Calculated properties

Compound	Symmetry	Functional	Reuss bound on the bulk modulus at T = 300 K calculated with r²SCAN+U [GPa]
CaLaCrTiO6	Pc	r2SCAN+U, Reuss's bound at 300 K	182.9
monoclinic Gd2Mo3O12	-	r2SCAN+U+rVV10, Reuss's bound at 300 K	76.1
Mg2MnWO6	R3	r2SCAN+U, Reuss's bound at 300 K	138.2